First-principles data

[r2SCAN] InGa2PAs2 (P3m1): C33 = 147.3 GPa, C44 = 36.49 GPa, Poisson's ratio (Voigt–Reuss–Hill average) = 0.253, empirical-model Hv = 6.178 GPa, longitudinal acoustic velocity (polycrystalline average) = 4.942 km/s, speed of sound (shear waves, polycrystal) = 2.841 km/s
[LDA] MgNbO6Ta (#102): calculated E_gap = 2.5 eV
[PBE] I2KLiO8 (#166), 2.5 GPa: me* = 0.47 m_0
[MACE-MPA-0 (machine-learned potential)] GeS4SbSc (#160) (remark: doubtful: it includes the strain energy of another functional's geometry): E_f = -0.7 eV/atom
[r2SCAN] AlGa2InO6 (#146): calculated smallest valence-to-conduction band gap at the same k-point = 3.624 eV
[PBE+D3] hexagonal Li3P (P63/mmc), +1% biaxial strain in the (0001) plane: lowest Γ-point phonon frequency excluding acoustic modes (imaginary reported as negative) = 126.9 cm^-1
[PET-OMat-S+D3(BJ) (machine-learned potential)] chalcopyrite AlLiTe2: lowest Γ-point phonon frequency excluding acoustic modes (imaginary reported as negative) = 48.23 cm^-1
[GFN1-xTB (tight binding)] CN3Ti4 (#221): V/N = 9 A^3/atom
[PET-OMat-S (machine-learned potential)] C15 CaPd2 (Fd-3m) (remark: without LO-TO splitting): ω_max(Γ) = 238 cm^-1
[PET-MAD-S 1.6 (machine-learned potential)] Sn3P4 (P63/m): C44 = 16.09 GPa, Poisson's ratio (Voigt–Reuss–Hill average) = 0.330, longitudinal acoustic velocity (polycrystalline average) = 4.327 km/s, speed of sound (shear waves, polycrystal) = 2.178 km/s, Debye temperature from elastic wave velocities = 234.9 K
[HSE06@PBE] Ga3InS2Se2 (#156), +1% biaxial strain parallel to (0001): calculated E_gap = 1.5 eV
[GFN1-xTB (tight binding)] 4H-CGe (#186), -2% biaxial strain parallel to (0001): me* = 0.36 m_0
[SevenNet-l3i5 (machine-learned potential)] Nb2S5 (#12): bulk modulus K = 27 GPa
[r2SCAN+D3(BJ)] GaSe, 2D sheet: average two-dimensional elastic modulus E2D = 78.39 N/m
[PET-MAD-S 1.6 (machine-learned potential)] GaIn2Sb3 (#63) (remark: doubtful: it relaxed to a cell whose proportions differ from the given one's by over 8%): V/N = 32 A^3/atom
[GW (G0W0@PBE)] ordered Si0.5Ge0.5 (#166): calculated smallest valence-to-conduction band gap at the same k-point = 1.391 eV
[MACE-MPA-0 (machine-learned potential)] perovskite-type BLaRh3, uniaxial [001] strain of +2.25%, laterally clamped: lowest Γ-point phonon frequency excluding acoustic modes (imaginary reported as negative) = 91.64 cm^-1
[PBE] Co2In3Si (#227): largest single-site spin moment (m_max) = 0.000 Bohr magnetons
[LDA] CGe5Sn2 (#160): lowest Γ-point phonon frequency excluding acoustic modes (imaginary reported as negative) = 44.99 cm^-1
[HSE06@PBE] Al3O6Y (#146), -1.2% [0001] uniaxial strain: calculated E_gap = 7.0 eV
[MACE-MPA-0 (machine-learned potential)] BiGe2Sb3Te8, 2D sheet, in-plane strain: +1.5%, biaxial: elastic strain energy = 2.683 meV atom⁻¹, average in-plane stress σ2D (+ tensile, − compressive) = 1.208 N/m
[PBE] Ba2I2S (#72), uniaxial [010] strain of +3%, laterally clamped: elastic strain energy = 4.490 meV atom⁻¹, uniaxial stress (tension positive) = 1.012 GPa
[r2SCAN] Al2CMgSi (#156), 3 GPa: V/N = 15 A^3/atom
[PBE0] Ag3Cl4F2Sc (#139), with the lattice vectors of Na3ScF2Cl4: calculated smallest valence-to-conduction band gap at the same k-point = 5.077 eV